| Crystal | System | Functional | Remark | I–Ru bond length to the surface [Å] | Height above the topmost non-hydrogen atom of the adsorbate-free surface [Å] |
|---|---|---|---|---|---|
| Ru(0001), with a quarter layer of O in hcp hollows (2×2) | I atom (bonded to 3 Ru of the surface) of reacted HI (split into I (on Ru) and H (on Ru)), coverage 0.99 per nm² | r²SCAN+rVV10 | other products may be lower | 2.74 | 1.2 |